First-principles data

N$_2$O on Ir(111) at an initial Cp coverage of 1.9 nm⁻² (in-plane cell area 1.61 nm²) was studied in rev-vdW-DF2 (remark: this method missed its lab check on clean surfaces; the layer rearranges into a lower form than its reference), where its adsorbate binding energy (negative = attractive) equals -0.84 eV.

the MeOH adsorbate on a clean IrO$_2$(110) surface (non-dissociative adsorption, θ = 0.83 nm⁻²) was studied in rev-vdW-DF2 (remark: the same calculation in r2SCAN+rVV10 missed its lab check; the thin slab distorts), where its electronic adsorption energy ΔE$_{ads}$, exothermic negative equals -2.01 eV.

Within RPBE//rev-vdW-DF2, SiH$_2$Cl$_2$ adsorbed on Si-terminated MnP-structured RhSi(011) (b < a < c) precovered with 12.6 Si nm⁻² (in-plane cell area 1.58 nm²) (remark: the same calculation in rev-vdW-DF2 missed its lab check on clean surfaces; the search may have missed a lower arrangement of the layer) is found to have an adsorbate binding energy (negative = attractive) of 0.22 eV.

SiMe3(NMe2) adsorbed on fluorinated hexagonal La2O3(0001), with 15.0 F per nm² (non-dissociative adsorption, θ = 0.83 nm⁻²) was studied in ωB97M-V//r2SCAN+rVV10 (remark: not checked against measurements; one of several forms of this termination; the surface is metastable, as it has a lower form), where its electronic adsorption energy ΔE$_{ads}$, exothermic negative equals -1.24 eV.

Within ωB97M-V//r2SCAN+rVV10, SiH3(NMe2) adsorbed on fluorinated MgO(111), with 13.1 bridging F per nm² (coverage 1.09 per nm², intact) (remark: not checked against measurements) is found to have an electronic adsorption energy ΔE$_{ads}$, exothermic negative of -0.41 eV.

Ru(Me-amd)2(CO)2 adsorbed on Ru(0001) precovered with 5.7 NH per nm² (1.59 nm² cell, Me-amd: N,N'-dimethylacetamidinate) was studied in rev-vdW-DF2 (remark: this method missed its lab check on clean surfaces), where its adsorbate binding energy (negative = attractive) equals -3.36 eV and its change in adsorbate binding energy from the clean surface (positive = weakened, negative = strengthened) equals 1.36 eV.

N$_2$O on anatase TiO$_2$(101) fluorinated to 5.2 nm⁻² terminal F plus 5.2 nm⁻² bridging F (non-dissociative adsorption, θ = 0.86 nm⁻²) was studied in ωB97M-V//r2SCAN+rVV10 (remark: not checked against measurements), where its electronic adsorption energy ΔE$_{ads}$, exothermic negative equals -0.23 eV.

Within optB88-vdW//rev-vdW-DF2, Si$_2$Cl$_6$ on the Si-terminated IrSi(011) surface (axes b < a < c) with a precoverage of 5.1 F per nm² (in-plane cell area 1.57 nm²) (remark: the same calculation in rev-vdW-DF2 missed its lab check on clean surfaces) is found to have an adsorbate binding energy (negative = attractive) of -0.76 eV and a change in adsorbate binding energy from the clean surface (positive = weakened, negative = strengthened) of -0.04 eV.